Computed values

Within r2SCAN+rVV10, polar orthorhombic (Pca21) HfO2 with Al on 3.12% of the cation sites and Nb on 3.12% of the cation sites (stress-free, Hf30AlNbO64 SQS supercell, one configuration) (remark: not checked against measurements) is found to have a mean optical permittivity of 4.76.
P42/nmc-phase Hf0.5Zr0.5O2 whose cation sites are 6.25% Ba and whose O sites are 3.12% vacant, the vacancies compensating the dopant (Hf15Zr15Ba2O62 SQS supercell, one configuration, matched to the polar phase's (001) plane at -2% biaxial strain, own lowest-energy orientation) was studied in r2SCAN meta-GGA (remark: not checked against measurements; the tetragonal cell is distorted, and is tetragonal only on average), where its mean optical permittivity equals 4.81.
Within r2SCAN+rVV10, P42/nmc-phase HfO2 whose cation sites are 6.25% Ca and whose O sites are 3.12% vacant, the vacancies compensating the dopant (Hf30Ca2O62 SQS supercell, one configuration, matched to the polar phase's (001) plane at -2% biaxial strain, own lowest-energy orientation) (remark: not checked against measurements; the tetragonal cell is distorted, and is tetragonal only on average) is found to have a mean optical permittivity of 4.64.
Within DFT-LDA, tetragonal (P42/nmc) Hf0.5Zr0.5O2 with Ce on 9.38% of the cation sites (stress-free, one quasi-random Zr15Hf14Ce3O64 cell) (remark: not checked against measurements) is found to have a mean optical permittivity of 5.69.
P42/nmc-phase ZrO2 whose cation sites are 18.8% Dy and whose O sites are 4.69% vacant, the vacancies compensating the dopant (stress-free, Zr26Dy6O61 SQS supercell, one configuration) was studied in r2SCAN+rVV10 (remark: not checked against measurements; nearer to cubic than to tetragonal), where its mean optical permittivity equals 4.89.
Within DFT (PBEsol), tetragonal (P42/nmc) ZrO2 with La on 6.25% of the cation sites, compensating vacancies on 1.56% of the O sites and uncompensated vacancies on 1.56% of the O sites (stress-free, one quasi-random Zr30La2O62 cell) (remark: not checked against measurements) is found to have a mean optical permittivity of 5.77.
P42/nmc-phase ZrO2 whose cation sites are 18.8% Al and whose O sites are 4.69% vacant, the vacancies compensating the dopant (stress-free, Zr26Al6O61 SQS supercell, one configuration) was studied in r2SCAN+rVV10 (remark: not checked against measurements; the tetragonal cell is distorted, and is tetragonal only on average), where its mean optical permittivity equals 4.66.
Within HSE06 hybrid DFT, tetragonal (P42/nmc) ZrO2 co-doped with Al on 6.25% and Sc on 6.25% of the cation sites, with compensating vacancies on 3.12% of the O sites (stress-free, Zr28Al2Sc2O62 SQS supercell, one configuration) (remark: not checked against measurements; the tetragonal cell is distorted, and is tetragonal only on average) is found to have a mean optical permittivity of 4.55.
Within DFT (PBEsol), polar orthorhombic (Pca21) Hf0.5Zr0.5O2 with Al on 6.25% of the cation sites, Si on 3.12% of the cation sites and compensating vacancies on 1.56% of the O sites (stress-free, one quasi-random Zr15Hf14Al2SiO63 cell) (remark: not checked against measurements) is found to have a mean optical permittivity of 5.17.
(La, Ta) co-doped monoclinic HfO2 (P21/c) with 12.5% La and 12.5% Ta on the cation sites (stress-free, Hf24La4Ta4O64 SQS supercell, one configuration) was studied in DFT-LDA (remark: not checked against measurements), where its mean optical permittivity equals 5.16.
polar orthorhombic (Pca21) Hf0.5Zr0.5O2 with Sc on 3.12% of the cation sites and P on 3.12% of the cation sites (stress-free, Hf15Zr15ScPO64 SQS supercell, one configuration) was studied in r2SCAN meta-GGA (remark: not checked against measurements), where its mean optical permittivity equals 4.79.
tetragonal P42/nmc HfO2 (in-plane lattice fixed to the polar phase's (001) plane at -3% biaxial strain, most stable orientation of this phase) was studied in r2SCAN+rVV10 (remark: not checked against measurements), where its mean optical permittivity equals 4.77.
Within HSE06 hybrid DFT, polar orthorhombic (Pca21) HfO2 with Sn on 3.12% of the cation sites (stress-free, one quasi-random Hf31SnO64 cell) (remark: not checked against measurements) is found to have a mean optical permittivity of 4.42.
Within DFT-LDA, Si-doped t-ZrO2 (P42/nmc, 6.25% Si on cation sites) (Zr30Si2O64 SQS supercell, one configuration, matched to the polar phase's (111) plane at -3% biaxial strain, own lowest-energy orientation) (remark: not checked against measurements; the tetragonal cell is distorted, and is tetragonal only on average) is found to have a mean optical permittivity of 5.38.
monoclinic Hf0.5Zr0.5O2, space group P21/c, doped with aluminum (12.5% of cation sites) and containing 3.12% compensating oxygen vacancies (stress-free, Hf14Zr14Al4O62 SQS supercell, one configuration) was studied in DFT-LDA (remark: not checked against measurements), where its mean optical permittivity equals 4.93.
polar orthorhombic (Pca21) HfO2 with Fe on 18.8% of the cation sites and compensating vacancies on 4.69% of the O sites (stress-free, Hf26Fe6O61 SQS supercell, one configuration) was studied in r2SCAN+rVV10 (remark: not checked against measurements), where its mean optical permittivity equals 5.02.